With r2SCAN, intrinsic part, bands filled at 300 K, we obtain for rhombohedral Pb<sub>4</sub>Bi (R-3m, #166) a SHC for spin along the spin-current direction (r2SCAN) of 17 ħ/e S/cm and a spin-Hall conductivity (SHC) at the r²SCAN level of 95 ħ/e S/cm.
With r2SCAN, intrinsic part, bands filled at 300 K, we obtain for orthorhombic ScTeSe (Cmcm, #63) a SHC for spin along the spin-current direction (r2SCAN) of 20 ħ/e S/cm and a spin-Hall conductivity (SHC) at the r²SCAN level of 16 ħ/e S/cm.
Calculations on Ca5Zn3 (I4/mcm) with r2SCAN, intrinsic part, bands filled at 300 K (remark: without its moments) yield a SHC for spin along the spin-current direction (r2SCAN) of 38 ħ/e S/cm and a spin-Hall conductivity (SHC) at the r²SCAN level of 90 ħ/e S/cm.
With r2SCAN, intrinsic part, bands filled at 300 K, we obtain for orthorhombic Ta<sub>2</sub>BC (Cmcm, #63) a SHC for spin along the spin-current direction (r2SCAN) of 463 ħ/e S/cm and a spin-Hall conductivity (SHC) at the r²SCAN level of -575 ħ/e S/cm.